First-principles data

Q: What does PBE+D3(BJ) give for a sheet of rhombohedral BiSbSe$_2$Te in R3m (2 monolayers)?
A: The cleaving energy is 0.4 J/m^2.

Task: estimate the PET-OMat-S+D3(BJ) (machine-learned potential) result for a sheet of monoclinic ordered SnTe$_{0.5}$S$_{0.5}$Se in P2/m (1L nanosheet).
Answer: cleaving energy 0.4 J/m^2